First-principles data

| compound | space group | case | functional | remark | result |
|---|---|---|---|---|---|
| diamond cubic silicon | Fd-3m | (110) face, 11.5 Å film, hydrogen-capped | revTPSS | - | ionization potential (IP) 4.76 eV |
| NaLi2PS4 | I-4 | - | HSE06@PBE | - | calculated largest eigenvalue gap in the neighborhood of the Fermi level 3.554 eV; calculated HOMO-LUMO energy gap ΔEHL 3.554 eV |
| 2H-WS2 | P63/mmc | neutral S vacancy, 24-atom cell, W-rich | rev-vdW-DF2 | - | E_f 1.94 eV |
| BiSbFe2O6 | R3 | Sn_Fe (6-fold site), 1 in 8 | PBE | - | cell parameter a 5.669 Å; c lattice constant 14.27 Å; average distance from the impurity site to the 6 nearest atoms 2.103 Å; volume change per atom 3.181 % |
| SnGeSi2O8 | Pm | Bi substituting for Sn, 1 in 4 | r2SCAN | - | net spin magnetisation per cell 1 μB; maximum atom-resolved spin moment 0.175 μB |
| hexagonal zirconium ruthenium phosphide | - | As_P (next to 3 Ru and 6 Zr), 16.7% As | PBEsol | - | DOS near EF (about ±0.4 eV) 0.537 states/eV per atom |
| NiPt | - | (100)-oriented slab, about 9 Å thick ({111} on the underlying cubic axes), with Pd for the outermost Pt | LDA | - | DOS near EF (about ±0.2 eV) 1.776 states/eV per atom; spin polarisation in the vicinity of the Fermi level -59.90 %; maximum atom-resolved spin moment 0.803 μB |
| Y4AsPSe3 | P-6m2 | - | HSEsol | doubtful: it includes the strain energy of another functional's geometry | mixing enthalpy with respect to P-6m2 Y4As2Se3 and P-6m2 Y4P2Se3 -7.490 meV/atom |
| Ti2CrWC4 | R-3m | - | PBE | - | atomic volume 9.8 A^3/atom |
| PtNi6 | C2/m | - | PBE | - | net magnetization 0.60 μB per atom |
| W2MoSi6 | C222 | V_Mo^0, 36-atom cell | PBEsol | - | mean radial displacement of the defect's first coordination shell (positive outward) -0.074 Å; max. displacement of host atoms 0.119 Å |
| HfSSe | P3m1 | two-dimensional (2D) nanosheet, 3 layers | LDA | doubtful | ionization potential (IP) 5.70 eV |
| platinum digermanide (PtGe2) | Pnnm | (010) face, 6.2 Å film | SevenNet-0 (machine-learned potential) | - | surface energy 0.79 J/m2 |
| LaLuCO | R3m | neutral C vacancy, 28-atom cell, from the pure elements | PET-OMat-S (machine-learned potential) | - | E_f 0.43 eV |
| W3GeSi5 | Cm | - | r2SCAN | - | DOS near EF (about ±0.4 eV) 0.110 states/eV per atom |
| Au2Cu | P-3m1 | (0001) face, 13.2 Å film | LDA (VWN) | doubtful: the k-mesh, or the interpolation on it, may be too coarse | DOS near EF (about ±0.2 eV) 0.290 states/eV per atom |
| Zr4Ti4N5 | P-4m2 | - | PBEsol | - | DOS near EF (about ±0.4 eV) 0.580 states/eV per atom |
| argutite (germania) | - | (100) face, 6.6 Å film | PBE | - | conduction band minimum below the vacuum level 6.38 eV |
| InGa3P4 | R3m | under +3% of biaxial strain in the (0001) plane ({111} on the underlying cubic axes) | PBEsol | - | cell parameter a 4.036 Å; c lattice constant 38.00 Å |
| GaAlSbBi | R3m | Se_Sb, 1 in 7 | PBE | - | cell parameter a 4.465 Å; c lattice constant 21.94 Å; average distance from the impurity site to the 4 nearest atoms 2.681 Å; volume change per atom -0.309 % |
| BC8 germanium | - | - | PBEsol | - | DOS near EF (about ±0.4 eV) 0.205 states/eV per atom |
| BaTi2As2O | P4/mmm | - | PBEsol | - | DOS near EF (about ±0.4 eV) 0.593 states/eV per atom |
| Na2TaNbS6 | R3 | - | PBE | doubtful | static dielectric constant 39.7 |
| Ti3Cr3S | Cm | - | LDA | - | min. internuclear distance 2.194 Å |